Calculated properties

C22H28Ag2N4O10S2 (space group No. 2) by r²SCAN+rVV10 => formation enthalpy -0.35 eV atom⁻¹
Au4PbP10 (space group No. 160) by r2SCAN => formation enthalpy -0.14 eV atom⁻¹
Li2AcReN4 (space group No. 31) by r2SCAN => formation enthalpy -0.96 eV atom⁻¹
Sc6MnP2 (space group No. 189) by r2SCAN => formation enthalpy -0.80 eV atom⁻¹
Tl2CrPu3O12 (space group No. 12) by r2SCAN => formation enthalpy -2.22 eV atom⁻¹
RbPuO(AsO4) (space group No. 15) by r2SCAN => formation enthalpy -2.36 eV atom⁻¹
NaTl2AgF8 (space group No. 119) by r2SCAN => formation enthalpy -2.04 eV atom⁻¹
Fr3KPo2 (space group No. 115) by r²SCAN+rVV10 => formation enthalpy -1.01 eV atom⁻¹
Ir6ZnGa5 (space group Cmmm) by r2SCAN => formation enthalpy -0.45 eV atom⁻¹
YZrPSe (space group R3m) by r2SCAN => formation enthalpy -1.73 eV atom⁻¹
ZrTi2Pt4Sb4 (space group No. 121) by r2SCAN => formation enthalpy -0.91 eV atom⁻¹
RbFeSi3O8 feldspar (space group No. 2) by r²SCAN+U => formation enthalpy -2.77 eV atom⁻¹
K2V(CO3)(PO4) (space group No. 11) by r²SCAN+U => formation enthalpy -2.29 eV atom⁻¹
InTiIrO6 (space group No. 102) by r2SCAN => formation enthalpy -1.88 eV atom⁻¹
In7Sn (space group No. 225) by r2SCAN => formation enthalpy 0.03 eV atom⁻¹
Na2CuSi4O10 (space group No. 2) by r2SCAN => formation enthalpy -2.59 eV atom⁻¹